DFT results

- bixbyite Sc₂O₃, Mgᵢ: DD-RSH-CAM (remark: this charge state isn't settled) d_min(Mg–O), q = -1 1.99 Å, d_min(Mg–O), q = -2 2.00 Å, d_min(Mg–O), q = -3 2.00 Å, d_min(Mg–O), q = -4 1.99 Å
- anatase TiO₂, Mgᵢ: DD-RSH-CAM d_min(Mg–O), q = +2 1.91 Å, d_min(Mg–O), q = +1 1.90 Å
- t-ZrO₂, Mg_Zr: DD-RSH-CAM d_min(Mg–O), q = +2 1.99 Å, displacement of Mg from the lattice site in charge state +2 0.36 Å, d_min(Mg–O), q = 0 1.99 Å, displacement of Mg from the lattice site in charge state 0 0.32 Å, d_min(Mg–O), q = -2 2.06 Å, displacement of Mg from the lattice site in charge state -2 0.00 Å